r²SCAN run on LiAu₂ in Cmcm finished: heat of formation = -0.42 eV per atom